DFT results

## SnGeS2 (P4mm)
DFT (PBE) results
reciprocal of the direction-averaged inverse hole effective mass: 0.311 m_0

## Hf2SnGeO8 (Cmmm), -0.5% biaxial strain in the (001) plane
DFT (PBE) results
reciprocal of the direction-averaged inverse hole effective mass: 1.751 m_0

## scandium aluminum nitride (Sc₃AlN₄) (P6̄m2, No. 187)
DFT (PBEsol) results
reciprocal of the direction-averaged inverse hole effective mass: 0.369 m_0

## WMoSrBaO₈ (I4̄, No. 82), same cell size and shape as BaCaMoWO₈
DFT (PBE) results
remark: doubtful
reciprocal of the direction-averaged inverse hole effective mass: 2.583 m_0

## In3GaP4 (Pmm2), +3% biaxial strain in the (001) plane, other dimensions held
DFT (r2SCAN) results
reciprocal of the direction-averaged inverse hole effective mass: 0.158 m_0

## thallium lead oxide (Tl₂PbO₃) (Cmcm, No. 63)
DFT (r2SCAN) results
reciprocal of the direction-averaged inverse hole effective mass: 0.295 m_0

## Hg2SO4 (P2/c), -2% biaxial strain in the (001) plane
r2SCAN+D3(BJ) results
reciprocal of the direction-averaged inverse hole effective mass: 0.513 m_0
total energy per atom referenced to zero strain: 2.732 meV/atom
mean in-plane normal stress in the tension-positive convention: -1.088 GPa

## calcium zinc telluride (CaZn₃Te₄) (Amm2, No. 38)
DFT (PBE) results
remark: doubtful
reciprocal of the direction-averaged inverse hole effective mass: 0.674 m_0